Calculated properties

Within r²SCAN molecular dynamics, one impact of a neutral 6.8 eV Xe atom on bare (111) face of Pt (incident at 30° from the normal, on a line that passes 0.53 Å from Pt at the top and 0.58 Å from Pt 2.3 Å below the top, slab at 0 K) (remark: one trajectory, not a mean) is found to have a kinetic energy of the atoms that stay (at the run's end, after 376 fs) of 2.38 eV, a gain in potential energy (at the run's end, after 376 fs) of 1.20 eV and an energy carried off by the damping that stands for the surrounding solid (at the run's end, after 376 fs) of 1.41 eV.
One impact of a neutral 15 eV Ar atom on bare (110) face of W (incident along the normal, aimed at a point 0.1 Å from the middle of the widest gap between the top atoms, on a line that passes 1.57 Å from W at the top and 1.73 Å from W at the top, slab at 0 K) was studied in r²SCAN molecular dynamics (remark: one trajectory, not a mean), where its kinetic energy of the atoms that stay (at the run's end, after 174 fs) equals 3.00 eV, its gain in potential energy (at the run's end, after 174 fs) equals 4.96 eV and its energy carried off by the damping that stands for the surrounding solid (at the run's end, after 174 fs) equals 0.26 eV.
One impact of a neutral 50 eV Ar atom on Cl-Si(100)(2×1) with one Si-Cl bond on each dimer atom (incident along the normal, on a line that passes 0.51 Å from Cl 1.9 Å above the top and 0.27 Å from Si at the top, slab at 0 K) was studied in r²SCAN molecular dynamics (remark: one trajectory, not a mean), where its kinetic energy of the atoms that stay (at the run's end, after 406 fs) equals 12.95 eV, its gain in potential energy (at the run's end, after 406 fs) equals 19.24 eV and its energy carried off by the damping that stands for the surrounding solid (at the run's end, after 406 fs) equals 15.61 eV.
Within r²SCAN molecular dynamics, one impact of a neutral 25 eV F atom on fluorinated monoclinic HfO2(-111), with 18.3 F per nm² (incident along the normal, on a line that passes 1.14 Å from F 1.0 Å above the top and 1.30 Å from Hf 0.5 Å below the top, slab at 0 K) (remark: one trajectory, not a mean) is found to have a kinetic energy of the atoms that stay (at the run's end, after 252 fs) of 9.58 eV, a gain in potential energy (at the run's end, after 252 fs) of 8.49 eV and an energy carried off by the damping that stands for the surrounding solid (at the run's end, after 252 fs) of 7.36 eV.
One impact of a neutral 14 eV Ar atom on graphite(0001) surface (target at 0 K, bombarded at 45° to the normal, line of incidence 1.26 and 0.43 Å from two C atoms in the top surface plane) was studied in r²SCAN molecular dynamics (remark: one trajectory, not a mean), where its kinetic energy of the atoms that stay (at the run's end, after 177 fs) equals 4.27 eV, its gain in potential energy (at the run's end, after 177 fs) equals 2.33 eV and its energy carried off by the damping that stands for the surrounding solid (at the run's end, after 177 fs) equals 1.49 eV.
Within r²SCAN molecular dynamics, one impact of a neutral 15 eV Ar atom on single layer of MoS₂ (incident along the normal, aimed at a point 0.1 Å from the highest atom, which is S, on a line that passes 0.10 Å from S at the top and 1.73 Å from Mo 1.6 Å below the top, slab at 0 K) (remark: one trajectory, not a mean) is found to have a kinetic energy of the atoms that stay (at the run's end, after 346 fs) of 7.33 eV, a gain in potential energy (at the run's end, after 346 fs) of 4.95 eV and an energy carried off by the damping that stands for the surrounding solid (at the run's end, after 346 fs) of 1.42 eV.
Within r²SCAN molecular dynamics, one impact of a neutral 5 eV F atom on bare (111) face of Cu (launched straight down at a 0 K slab, toward a spot 0.1 Å from the highest Cu atom, on a line 0.10 Å from a top Cu and 1.36 Å from another Cu 2.1 Å below the top) (remark: the total energy wasn't well conserved; an atom too slow to escape was removed all the same; one trajectory, not a mean) is found to have a kinetic energy of the atoms that stay (at the run's end, after 131 fs) of 1.91 eV, a gain in potential energy (at the run's end, after 131 fs) of 2.77 eV and an energy carried off by the damping that stands for the surrounding solid (at the run's end, after 131 fs) of 0.06 eV.